Calculated properties

Within r²SCAN ΔSCF on r²SCAN+rVV10 geometries, an S atom (bonded to 2 Ru and Al of the surface) of reacted H2S (split into S (on Al and Ru) and 2 × H (on Ru)) on bare RuAl(110) (coverage 1.00 per nm²) (remark: its lab check passed, but had no case like this; other products may be lower) is found to have a S 2p3/2 core-level binding energy relative to E_F (calibrated against one experimental peak) of 161.09 eV. An S atom (in CH3O3S, which has no bond to the surface; bonded to 3 O and C; accepting an H bond from O) of reacted MeSO3H (split into CH3O3S (with no bond to the surface) and H (on O)) on O-terminated TiN(111) (1 ML of O on the sites of the next N layer, with H on one third of the O atoms) (coverage 1.08 per nm²) was studied in r²SCAN ΔSCF on r²SCAN+rVV10 geometries (remark: its lab check passed, but had no case like this; an idealized termination; other products may be lower; the hole is probably overscreened in this small cell), where its S 2p3/2 core-level binding energy relative to E_F (calibrated against one experimental peak) equals 168.54 eV. An S atom (bonded to H and C, and to Ga of the surface; donating an H bond to O) of intact adsorbed EtSH on amorphous InGaZnO4 with 6.9 OH groups/nm² (coverage 0.86 per nm²) was studied in r²SCAN ΔSCF on r²SCAN+rVV10 geometries (remark: its lab check passed, but had no case like this; one small patch, and a learned potential made the glass; the surface is metastable, as it has a lower form), where its E_B(S 2p3/2) (adsorbate-free surface E_vac = 0, calibrated to one experimental line) equals 168.48 eV. An S atom (bonded to H and C, and to Co of the surface) of intact adsorbed EtSH on CoSi2(111) (bare, Si-Co-Si termination) (coverage 0.91 per nm²) was studied in PBEsol ΔSCF on r²SCAN+rVV10 geometries (remark: its lab check passed, but had no case like this), where its S 2p3/2 core-level binding energy relative to E_F (calibrated against one experimental peak) equals 163.58 eV. An S atom (bonded to O of the surface; accepting 2 H bonds from O) of adsorbed atomic S on amorphous Al2O3 with 7.2 OH groups/nm² (coverage 0.90 per nm²) was studied in r²SCAN ΔSCF on r²SCAN+rVV10 geometries (remark: its lab check passed, but had no case like this; one small patch, and a learned potential made the glass; the surface is metastable, as it has a lower form; at best metastable, as a reacted form is lower; less sure, as electrons probably drifted into a level that the hole pulls down), where its E_B(S 2p3/2) (adsorbate-free surface E_vac = 0, calibrated to one experimental line) equals 167.48 eV. Within PBEsol ΔSCF on HSE06 geometries, an added S atom (bonded to 1 H at 1.34 Å and 1 Si at 2.12 Å with an angle of 91°; 2.7 Å into the amorphous SiO2 from the interface) at a Si dangling bond (backed by three O) with added SH (charge 0; 3.3 Å into the amorphous SiO2 from the interface) in a stack of SiO2 layer on the (001) surface of silicon (remark: atoms' shifts narrowly missed their lab check; one small model of the interface) is found to have a Si-VBM-referenced S 2p3/2 binding energy E_b with single-line calibration to experiment of 163.46 eV. An S atom (bonded to 2 Si and Ni of the surface) of adsorbed atomic S on bare Pnma-NiSi(010) (shortest cell edge along b) (coverage 0.89 per nm²) was studied in PBEsol ΔSCF on r²SCAN+rVV10 geometries (remark: its lab check passed, but had no case like this; the thin slab distorts; the surface is metastable, as it has a lower form; a bond of the surface opens), where its S 2p3/2 core-level binding energy relative to E_F (calibrated against one experimental peak) equals 161.89 eV. Within r²SCAN ΔSCF on r²SCAN+rVV10 geometries, an S atom (in F3S; bonded to 3 F, and to Si of the surface) of reacted SF6 (split into F3S (on Si) and 3 × F (on Si)) on clean Si(100)-p(2×2) surface with asymmetric dimers (coverage 0.85 per nm²) (remark: its lab check passed, but had no case like this; other products may be lower; less sure, as electrons probably drifted into a level that the hole pulls down) is found to have an E_B(S 2p3/2) (adsorbate-free surface E_vac = 0, calibrated to one experimental line) of 171.45 eV. Within PBEsol ΔSCF on r²SCAN+rVV10 geometries, an S atom (in a molecule with no bond to the surface; bonded to H and C; accepting an H bond from O) of intact adsorbed EtSH on amorphous SiO2 with 4.1 OH groups/nm² (coverage 0.69 per nm²) (remark: its lab check passed, but had no case like this; one small patch, and a learned potential made the glass; the surface is metastable, as it has a lower form) is found to have an E_B(S 2p3/2) (adsorbate-free surface E_vac = 0, calibrated to one experimental line) of 169.09 eV. An S atom (in C2H5S; bonded to C, and to 3 Mo of the surface) of the adsorbed product of the step EtSH → SEt* + H* (EtSH dissociates at a bond to H) on clean (110) surface of molybdenum (coverage 0.89 per nm²) was studied in PBEsol ΔSCF on r²SCAN+rVV10 geometries (remark: its lab check passed, but had no case like this; the product may have lower forms), where its S 2p3/2 core-level binding energy relative to E_F (calibrated against one experimental peak) equals 162.86 eV. An S atom (bonded to H and C, and to Cu of the surface) of intact adsorbed EtSH on clean (111) surface of copper (coverage 1.14 per nm²) was studied in r²SCAN ΔSCF on r²SCAN+rVV10 geometries (remark: its lab check passed, but had no case like this), where its S 2p3/2 core-level binding energy relative to E_F (calibrated against one experimental peak) equals 163.61 eV. Within RPBE ΔSCF on r²SCAN+rVV10 geometries, an S atom (bonded to 3 Co of the surface) of reacted H2S (split into S (on Co) and 2 × H (on Co)) on bare Co(0001) (coverage 1.19 per nm²) (remark: other products may be lower) is found to have a S 2p3/2 core-level binding energy relative to E_F (calibrated against one experimental peak) of 160.99 eV. Within RPBE ΔSCF on r²SCAN+rVV10 geometries, an S atom (bonded to C, and to 2 Ru of the surface) of intact adsorbed COS on 0.25 ML O(hcp)/Ru(0001)-(2×2) (coverage 0.99 per nm²) (remark: its lab check passed, but had no case like this; partly dissociated, with a bond stretched by over 18%; at best metastable, as a reacted form is lower) is found to have a S 2p3/2 core-level binding energy relative to E_F (calibrated against one experimental peak) of 162.09 eV. Within r²SCAN ΔSCF on r²SCAN+rVV10 geometries, an S atom (bonded to 2 O) of gaseous sulfur dioxide (SO2) (isolated molecule) is found to have a S 2p3/2 core ionization energy (vacuum-level reference, calibrated using one measured peak) of 174.75 eV, an E_B(S 2p3/2) − E_B(S 2p3/2 of S bonded to 2 H in gas-phase H2S) of 4.55 eV, a S 2p3/2 XPS shift due to initial-state effects, relative to S with 2 bonded H neighbors in H2S vapor of 4.24 eV and a final-state contribution to the S 2p3/2 core-level shift relative to S bonded to 2 H in gas-phase H2S of 0.31 eV. An S atom (in F2S; bonded to 2 F, and to Ta of the surface) of reacted SF6 (split into F2S (on Ta) and 4 × F (on Ta)) on distorted cubic TaN(100) without adsorbates (coverage 0.65 per nm²) was studied in r²SCAN ΔSCF on r²SCAN+rVV10 geometries (remark: its lab check passed, but had no case like this; the thin slab distorts; the surface is metastable, as it has a lower form; the slab is probably too thin, so it may be 0.4 eV off; other products may be lower), where its S 2p3/2 core-level binding energy relative to E_F (calibrated against one experimental peak) equals 165.45 eV. Within PBEsol ΔSCF on r²SCAN+rVV10 geometries, a surface S atom (bonded to H and 3 Zn; 2.2 Å below the surface's top heavy atom; one of 2 alike) of zinc-blende ZnS(110), with one H2S for each top Zn, a third of them split into SH and H (remark: its lab check passed, but had no case like this; the surface is metastable, as it has a lower form) is found to have a S 2p3/2 core ionization energy (vacuum-level reference, calibrated using one measured peak) of 167.66 eV and a S 2p3/2 chemical shift referenced to the substrate's own S 2p3/2 line of 1.18 eV. Within r²SCAN ΔSCF on r²SCAN+rVV10 geometries, an S atom (in C2H5S; bonded to C, and to Ga of the surface; accepting an H bond from O) of the adsorbed product of the step OH* + EtSH → SEt* + H2O on hydroxylated β-Ga2O3(010), with 5.8 terminal OH and 5.8 bridging OH per nm² (coverage 0.73 per nm²) (remark: its lab check passed, but had no case like this; the product may have lower forms) is found to have an E_B(S 2p3/2) (adsorbate-free surface E_vac = 0, calibrated to one experimental line) of 166.82 eV. Within RPBE ΔSCF on r²SCAN+rVV10 geometries, an S atom (bonded to H and C, and to 2 W of the surface) of intact adsorbed HexSH on bare W(110) (coverage 0.88 per nm²) (remark: its lab check passed, but had no case like this; at best metastable, as a reacted form is lower) is found to have a S 2p3/2 core-level binding energy relative to E_F (calibrated against one experimental peak) of 164.08 eV. Within PBEsol ΔSCF on r²SCAN+rVV10 geometries, an S atom (in C6H13S; bonded to C, and to Zr of the surface; accepting an H bond from O) of reacted HexSH (split into C6H13S (on Zr) and H (on O)) on hydroxylated monoclinic ZrO2(-111), with 4.5 bridging OH per nm² (coverage 0.75 per nm²) (remark: its lab check passed, but had no case like this; other products may be lower) is found to have an E_B(S 2p3/2) (adsorbate-free surface E_vac = 0, calibrated to one experimental line) of 166.03 eV. Within r²SCAN ΔSCF on r²SCAN+rVV10 geometries, an S atom (in OS; bonded to O, and to 2 Ir of the surface) of reacted SOCl2 (split into OS (on Ir) and 2 × Cl (on Ir)) on clean (111) surface of iridium (coverage 0.98 per nm²) (remark: other products may be lower) is found to have a S 2p3/2 core-level binding energy relative to E_F (calibrated against one experimental peak) of 163.36 eV. Within r²SCAN ΔSCF on r²SCAN+rVV10 geometries, an S atom (bonded to 3 Rh of the surface) of reacted COS (split into CO (on Rh) and S (on Rh)) on clean (111) surface of rhodium (coverage 1.01 per nm²) (remark: its lab check passed, but had no case like this; other products may be lower) is found to have a S 2p3/2 core-level binding energy relative to E_F (calibrated against one experimental peak) of 161.55 eV. Within HSE06 ΔSCF on r²SCAN+rVV10 geometries, an S atom (in C2H5S; bonded to C, and to 3 Y of the surface) of the adsorbed product of the step OH* + EtSH → SEt* + H2O on hydroxylated bixbyite Y2O3(111), with 3.1 bridging OH per nm² (coverage 0.52 per nm²) (remark: its lab check passed, but had no case like this; the product may have lower forms) is found to have an E_B(S 2p3/2) (adsorbate-free surface E_vac = 0, calibrated to one experimental line) of 165.71 eV. Within PBEsol ΔSCF on r²SCAN+rVV10 geometries, an S atom (bonded to 2 Ni and 2 Al of the surface) of reacted COS (split into CO (on Ni) and S (on Al and Ni)) on clean (110)-oriented NiAl surface (coverage 1.08 per nm²) (remark: its lab check passed, but had no case like this; other products may be lower) is found to have a S 2p3/2 core-level binding energy relative to E_F (calibrated against one experimental peak) of 161.63 eV. An S atom (in C2H5S; bonded to C, and to In of the surface; accepting 2 H bonds from O) of reacted EtSH (split into C2H5S (on In) and H (on O)) on hydroxylated (111) surface of bixbyite-type In2O3 with a bridging OH coverage of 3.4 nm⁻² (coverage 0.56 per nm²) was studied in HSE06 ΔSCF on r²SCAN+rVV10 geometries (remark: its lab check passed, but had no case like this; other products may be lower), where its E_B(S 2p3/2) (adsorbate-free surface E_vac = 0, calibrated to one experimental line) equals 165.90 eV.